Computed values

Rb4Au2IBr [No. 10] by HSE06 -> calculated lowest direct bandgap 3.39 eV, calculated E_g^SOC 3.34 eV, calculated direct gap E_g,dir with spin-orbit coupling included 3.34 eV